Computed values

Q: What does optB88-vdW on rev-vdW-DF2 geometries give for an ordered monolayer of the carboxylic acid C13H26O2 (R-COOH → RCOO* + ½ H2, R = dodecyl) on (110) face of bare copper (surface density 4.46 molecules per nm², 2 in each cell) (remark: not checked against measurements; a thicker slab binds a little more weakly)?
A: The reaction energy per molecule relative to the uncoated surface and gas-phase molecules (negative = favorable) is -2.58 eV.

Task: estimate the rev-vdW-DF2 result for an ordered monolayer of the alkyne C8H6 (R-C≡CH → RCC* + ½ H2, R = phenyl) on (111) face of bare silver (surface density 3.97 molecules per nm², 2 in each cell) (remark: not checked against measurements).
Answer: reaction energy per molecule relative to the uncoated surface and gas-phase molecules (negative = favorable) -0.41 eV, ΔE_rxn per unit area (vs uncoated surface + gas, negative if exothermic) -1.6 eV/nm² and bare-substrate work function 4.80 eV

Q: What does r²SCAN+rVV10 on rev-vdW-DF2 geometries give for an ordered monolayer of the thiol C12H26S (R-SH → RS* + ½ H2, R = dodecyl) on clean ZrN(100) surface (surface density 3.18 molecules per nm², 1 in each cell) (remark: not checked against measurements)?
A: The reaction energy per molecule relative to the uncoated surface and gas-phase molecules (negative = favorable) is -3.04 eV and the bare-substrate work function is 2.28 eV.

Task: estimate the rev-vdW-DF2 result for an ordered monolayer of the sulfonic acid C18H38O3S (R-SO3H → RSO3* + H*, R = octadecyl, H* on a surface anion) on clean rutile SnO2(110) (surface density 2.33 molecules per nm², 1 in each cell) (remark: not checked against measurements; sensitive to the slab's thickness).
Answer: reaction energy per molecule relative to the uncoated surface and gas-phase molecules (negative = favorable) -4.30 eV and ΔE_rxn per unit area (vs uncoated surface + gas, negative if exothermic) -10.0 eV/nm²

Task: estimate the r²SCAN+rVV10 on rev-vdW-DF2 geometries result for an ordered monolayer of the carboxylic acid C7H6O2 (R-COOH → RCOO* + ½ H2, R = phenyl) on bare Al(111) (4.84 molecules per nm², 2 per cell) (remark: not checked against measurements; a thicker slab binds a little more weakly).
Answer: reaction energy per molecule relative to the uncoated surface and gas-phase molecules (negative = favorable) -2.20 eV

Q: What does BEEF-vdW on rev-vdW-DF2 geometries give for an ordered monolayer of the sulfonic acid C8H18O3S (R-SO3H → RSO3* + H*, R = octyl, H* on a surface anion) on bare GaN(10-10) (4.06 molecules per nm², 2 per cell) (remark: not checked against measurements)?
A: The reaction energy per molecule relative to the uncoated surface and gas-phase molecules (negative = favorable) is -3.67 eV.

Task: estimate the r²SCAN+rVV10 on rev-vdW-DF2 geometries result for an ordered monolayer of the sulfonic acid C6H6O3S (R-SO3H → RSO3* + ½ H2, R = phenyl) on bare Ni(111) (3.85 molecules per nm², 2 per cell) (remark: not checked against measurements).
Answer: reaction energy per molecule relative to the uncoated surface and gas-phase molecules (negative = favorable) -1.85 eV and bare-substrate work function 5.01 eV

Task: estimate the rev-vdW-DF2 result for an ordered monolayer of the carboxylic acid C19H38O2 (R-COOH → RCOO* + H*, R = octadecyl, H* on a surface anion) on bare tetragonal SrTiO3(001), SrO-ended (surface density 3.3 molecules per nm², 1 in each cell) (remark: not checked against measurements).
Answer: reaction energy per molecule relative to the uncoated surface and gas-phase molecules (negative = favorable) -3.69 eV and ΔE_rxn per unit area (vs uncoated surface + gas, negative if exothermic) -12.2 eV/nm²

Task: estimate the rev-vdW-DF2 result for an ordered monolayer of the phosphonic acid C6H6F9O3P (R-PO(OH)2 → RPO3H* + H*, R = 1H,1H,2H,2H-perfluorohexyl, H* on a surface anion) on clean AlN(10-10) surface (surface density 2.59 molecules per nm², 2 in each cell) (remark: not checked against measurements; protons moved, so the layer isn't quite the equation's product).
Answer: reaction energy per molecule relative to the uncoated surface and gas-phase molecules (negative = favorable) -6.84 eV and ΔE_rxn per unit area (vs uncoated surface + gas, negative if exothermic) -17.7 eV/nm²

Task: estimate the r²SCAN+rVV10 on rev-vdW-DF2 geometries result for an ordered monolayer of the phosphonic acid C6H6F9O3P (R-PO(OH)2 → RPO3H* + ½ H2, R = 1H,1H,2H,2H-perfluorohexyl) on bare Au(111) (3.43 molecules per nm², 1 per cell) (remark: not checked against measurements; without the herringbone reconstruction).
Answer: reaction energy per molecule relative to the uncoated surface and gas-phase molecules (negative = favorable) -1.05 eV and bare-substrate work function 5.26 eV

Task: estimate the rev-vdW-DF2 result for an ordered monolayer of the thiol C7H8S (R-SH → RS* + ½ H2, R = benzyl) on (111) face of bare iridium (surface density 4.49 molecules per nm², 2 in each cell) (remark: not checked against measurements; a thicker slab probably binds a little more strongly).
Answer: reaction energy per molecule relative to the uncoated surface and gas-phase molecules (negative = favorable) -2.02 eV and ΔE_rxn per unit area (vs uncoated surface + gas, negative if exothermic) -9.1 eV/nm²

Task: estimate the rev-vdW-DF2 result for an ordered monolayer of the phosphonic acid C10H6F17O3P (R-PO(OH)2 → RPO3H* + H*, R = 1H,1H,2H,2H-perfluorodecyl, H* on a surface anion) on bare wurtzite ZnO(10-10) (1.99 molecules per nm², 1 per cell) (remark: not checked against measurements).
Answer: reaction energy per molecule relative to the uncoated surface and gas-phase molecules (negative = favorable) -3.81 eV and ΔE_rxn per unit area (vs uncoated surface + gas, negative if exothermic) -7.6 eV/nm²

Task: estimate the optB88-vdW on rev-vdW-DF2 geometries result for an ordered monolayer of the amine C18H39N (R-NH2 → RNH2*, R = octadecyl) on bare tetragonal W2N(001), of the β-Mo2N type (3.64 molecules per nm², 2 per cell) (remark: not checked against measurements; the uncoated surface has a lower, rebuilt form).
Answer: reaction energy per molecule relative to the uncoated surface and gas-phase molecules (negative = favorable) -3.46 eV

Q: What does r²SCAN+rVV10 on rev-vdW-DF2 geometries give for an ordered monolayer of the alcohol C4H10O (R-OH → RO* + ½ H2, R = butyl) on bare Rh(111) (5.36 molecules per nm², 1 per cell) (remark: not checked against measurements)?
A: The reaction energy per molecule relative to the uncoated surface and gas-phase molecules (negative = favorable) is -0.61 eV and the bare-substrate work function is 5.25 eV.

Task: estimate the r²SCAN+rVV10 on rev-vdW-DF2 geometries result for an ordered monolayer of the carboxylic acid C7H6O2 (R-COOH → RCOO* + H*, R = phenyl, H* on a surface anion) on clean alpha-Al2O3 (1-102) (surface density 2.74 molecules per nm², 2 in each cell) (remark: not checked against measurements).
Answer: reaction energy per molecule relative to the uncoated surface and gas-phase molecules (negative = favorable) -3.41 eV

Q: What does r²SCAN+rVV10 on rev-vdW-DF2 geometries give for an ordered monolayer of C6H6O (R-OH → RO* + ½ H2, R = phenyl) on clean TiN(100) surface (surface density 4.48 molecules per nm², 2 in each cell) (remark: not checked against measurements)?
A: The reaction energy per molecule relative to the uncoated surface and gas-phase molecules (negative = favorable) is -1.79 eV and the bare-substrate work function is 2.79 eV.

Q: What does r²SCAN+rVV10 on rev-vdW-DF2 geometries give for an ordered monolayer of the thiol C4H10S (R-SH → RS* + ½ H2, R = butyl) on bare CoSi2(111), ending in a Si-Co-Si trilayer (surface density 4.1 molecules per nm², 2 in each cell) (remark: not checked against measurements)?
A: The reaction energy per molecule relative to the uncoated surface and gas-phase molecules (negative = favorable) is -1.73 eV and the bare-substrate work function is 5.34 eV.

Task: estimate the optB88-vdW on rev-vdW-DF2 geometries result for an ordered monolayer of the amine C18H39N (R-NH2 → RNH2*, R = octadecyl) on (0001) face of bare rhenium (surface density 3.81 molecules per nm², 1 in each cell) (remark: not checked against measurements).
Answer: reaction energy per molecule relative to the uncoated surface and gas-phase molecules (negative = favorable) -3.14 eV

Q: What does rev-vdW-DF2 give for an ordered monolayer of the carboxylic acid C12H22O2 (R-COOH → RCOO* + H*, R = undec-10-enyl, H* on a surface anion) on clean (-111) surface of monoclinic ZrO2 (surface density 4.51 molecules per nm², 2 in each cell) (remark: not checked against measurements)?
A: The reaction energy per molecule relative to the uncoated surface and gas-phase molecules (negative = favorable) is -2.67 eV and the ΔE_rxn per unit area (vs uncoated surface + gas, negative if exothermic) is -12.1 eV/nm².

Q: What does rev-vdW-DF2 give for an ordered monolayer of the alcohol C10H5F17O (R-OH → RO* + ½ H2, R = 1H,1H,2H,2H-perfluorodecyl) on (110) face of bare tungsten (surface density 2.36 molecules per nm², 1 in each cell) (remark: not checked against measurements)?
A: The reaction energy per molecule relative to the uncoated surface and gas-phase molecules (negative = favorable) is -2.25 eV, the ΔE_rxn per unit area (vs uncoated surface + gas, negative if exothermic) is -5.3 eV/nm² and the bare-substrate work function is 5.06 eV.

Q: What does BEEF-vdW on rev-vdW-DF2 geometries give for an ordered monolayer of the amine C8H19N (R-NH2 → RNH2*, R = octyl) on bare θ-TaN(0001), ending in Ta (4.48 molecules per nm², 1 per cell) (remark: not checked against measurements; the uncoated surface has a lower, rebuilt form)?
A: The reaction energy per molecule relative to the uncoated surface and gas-phase molecules (negative = favorable) is -1.33 eV.

Q: What does r²SCAN+rVV10 on rev-vdW-DF2 geometries give for an ordered monolayer of the phosphonic acid C4H11O3P (R-PO(OH)2 → RPO3H* + ½ H2, R = butyl) on (111) face of bare platinum (surface density 5 molecules per nm², 1 in each cell) (remark: not checked against measurements; includes a rearrangement of the surface)?
A: The reaction energy per molecule relative to the uncoated surface and gas-phase molecules (negative = favorable) is -1.31 eV.

Q: What does BEEF-vdW on rev-vdW-DF2 geometries give for an ordered monolayer of the phosphonic acid C12H27O3P (R-PO(OH)2 → RPO3H* + ½ H2, R = dodecyl) on unpassivated (001) face of β-Mo2N (surface density 3.69 molecules per nm², 2 in each cell) (remark: not checked against measurements; r2SCAN+rVV10's magnetism here may be an artefact; the uncoated surface has a lower, rebuilt form; protons moved, so the layer isn't quite the equation's product)?
A: The reaction energy per molecule relative to the uncoated surface and gas-phase molecules (negative = favorable) is -3.48 eV.

Q: What does r²SCAN+rVV10 on rev-vdW-DF2 geometries give for an ordered monolayer of the sulfonic acid C10H5F17O3S (R-SO3H → RSO3* + ½ H2, R = 1H,1H,2H,2H-perfluorodecyl) on bare RuAl(110) (2.28 molecules per nm², 2 per cell) (remark: not checked against measurements; r2SCAN+rVV10's magnetism here may be an artefact)?
A: The reaction energy per molecule relative to the uncoated surface and gas-phase molecules (negative = favorable) is -2.48 eV and the bare-substrate work function is 4.82 eV.

Task: estimate the rev-vdW-DF2 result for an ordered monolayer of the phosphonic acid C12H24F3O3P (R-PO(OH)2 → RPO3H* + ½ H2, R = 12,12,12-trifluorododecyl) on clean NiAl(110) surface (surface density 4.33 molecules per nm², 1 in each cell) (remark: not checked against measurements).
Answer: reaction energy per molecule relative to the uncoated surface and gas-phase molecules (negative = favorable) -3.30 eV, ΔE_rxn per unit area (vs uncoated surface + gas, negative if exothermic) -14.3 eV/nm² and bare-substrate work function 4.95 eV

Task: estimate the optB88-vdW on rev-vdW-DF2 geometries result for an ordered monolayer of the amine C4H11N (R-NH2 → RNH2*, R = butyl) on clean TiC(100) surface (surface density 3.57 molecules per nm², 1 in each cell) (remark: not checked against measurements).
Answer: reaction energy per molecule relative to the uncoated surface and gas-phase molecules (negative = favorable) -1.31 eV

Task: estimate the r²SCAN+rVV10 on rev-vdW-DF2 geometries result for an ordered monolayer of the carboxylic acid C19H38O2 (R-COOH → RCOO* + ½ H2, R = octadecyl) on (0001) face of bare cobalt (surface density 4.76 molecules per nm², 1 in each cell) (remark: not checked against measurements).
Answer: reaction energy per molecule relative to the uncoated surface and gas-phase molecules (negative = favorable) -2.55 eV and bare-substrate work function 5.12 eV

Task: estimate the r²SCAN+rVV10 on rev-vdW-DF2 geometries result for an ordered monolayer of the carboxylic acid C7H6O2 (R-COOH → RCOO* + ½ H2, R = phenyl) on (110) face of bare niobium (surface density 4.34 molecules per nm², 2 in each cell) (remark: not checked against measurements; a carboxylate has bent over, and binds through its carbon too).
Answer: reaction energy per molecule relative to the uncoated surface and gas-phase molecules (negative = favorable) -3.74 eV

Q: What does rev-vdW-DF2 give for an ordered monolayer of the silanetriol C12H25F3O3Si (O-H* + R-Si(OH)3 → O-Si(OH)2R* + H2O, R = 12,12,12-trifluorododecyl) on β-Si3N4(0001) with surface densities of 6.0 nm⁻² for OH and 6.0 nm⁻² for NH (surface density 2 molecules per nm², 1 in each cell) (remark: not checked against measurements; the silanes aren't cross-linked; the uncoated surface has a lower, rebuilt form)?
A: The reaction energy per molecule relative to the uncoated surface and gas-phase molecules (negative = favorable) is -1.55 eV and the ΔE_rxn per unit area (vs uncoated surface + gas, negative if exothermic) is -3.1 eV/nm².

Q: What does BEEF-vdW on rev-vdW-DF2 geometries give for an ordered monolayer of the amine C10H6F17N (R-NH2 → RNH2*, R = 1H,1H,2H,2H-perfluorodecyl) on bare Ta(110) (2.61 molecules per nm², 1 per cell) (remark: not checked against measurements)?
A: The reaction energy per molecule relative to the uncoated surface and gas-phase molecules (negative = favorable) is -1.69 eV and the bare-substrate work function is 5.01 eV.

Q: What does r²SCAN+rVV10 on rev-vdW-DF2 geometries give for an ordered monolayer of the thiol C11H25NS (R-SH → RS* + H*, R = 11-aminoundecyl, H* on a surface anion) on bare monoclinic HfO2(001) (2.53 molecules per nm², 2 per cell) (remark: not checked against measurements; the surface may rebuild to a lower form)?
A: The reaction energy per molecule relative to the uncoated surface and gas-phase molecules (negative = favorable) is -2.68 eV.

Q: What does BEEF-vdW on rev-vdW-DF2 geometries give for an ordered monolayer of the sulfonic acid C4H10O3S (R-SO3H → RSO3* + H*, R = butyl, H* on a surface anion) on unpassivated (010) face of β-Ga2O3 (surface density 1.46 molecules per nm², 1 in each cell) (remark: not checked against measurements; the uncoated surface has a lower, rebuilt form)?
A: The reaction energy per molecule relative to the uncoated surface and gas-phase molecules (negative = favorable) is -3.25 eV.